Simulation summary

Formula, Space group, Case, Method, Remark, Result, experiment
ordered KLiSe₀.₅Te₀.₅, "P4mm, No. 99", -, HSE06, -, calculated smallest direct gap 3.243 eV, -
Bi₂OSe₂, "C2/m, No. 12", with the lattice vectors of Bi₂OS₂, PBEsol, -, calculated smallest direct gap 0.712 eV, -
AuBO₂, "C2/c, No. 15", -, HSE06+D3, -, calculated smallest direct gap 3.111 eV, -
SnPt2S4Se2, P3m1, -, r²SCAN+D3(BJ), -, calculated smallest direct gap 1.141 eV, -
AgTlGeSe₄, "I4̄, No. 82", -, HSE06, -, calculated smallest direct gap 1.139 eV, -
GaSb₂BP₄, "Pm, No. 6", -, GW (G₀W₀@HSE06), -, calculated smallest direct gap 1.692 eV, -
GaAl₄N₂P₃, "I4̄m2, No. 119", -, vdW-DF2, -, calculated smallest direct gap 0.217 eV, -
ordered Ge₂.₅Si₀.₅N₄, "F4̄3m, No. 216", "(111) biaxial strain, ε = +0.75%", HSE12s, -, calculated smallest direct gap 3.327 eV, -
ordered Ga₀.₇₅Al₀.₂₅P₀.₂₅As₀.₇₅, "Pmm2, No. 25", -, HSE06, -, calculated smallest direct gap 1.925 eV, -
TlAuI₂, "C2/m, No. 12", -, DD-r²SCANH, -, calculated smallest direct gap 3.523 eV, -
3R-MoSSe, -, -, PBE0, -, calculated smallest direct gap 2.759 eV, -
2H-elemental silicon, -, "(0001) in-plane biaxial strain of +1.5%, no out-of-plane cell relaxation", CAM-B3LYP, -, "calculated smallest direct gap 4.223 eV; energy relative to the unstrained cell 6.775 meV/atom; mean in-plane stress, positive in tension 3.735 GPa", "unstrained Si (Fd-3m): smallest direct gap = 3.4 eV (298 K, at Γ)"
NaLi₂BrI₂, "I4/mmm, No. 139", 1 GPa, AM05, -, calculated smallest direct gap 4.168 eV, -
ordered BaSe₀.₂₅Te₀.₇₅, "Cmmm, No. 65", "(001) biaxial strain, ε = -0.8%", HSE06, -, calculated smallest direct gap 2.377 eV, -
Mg2Si, Fm-3m, +1% biaxial strain in the (110) plane, WC, doubtful: the gap is so narrow that the bands may be crossed or inverted, calculated smallest direct gap 1.706 eV, unstrained Mg2Si (Fm-3m): smallest direct gap = 2.17 eV
monoclinic InVO4, C2/m, -, r²SCAN0, -, calculated smallest direct gap 5.943 eV, -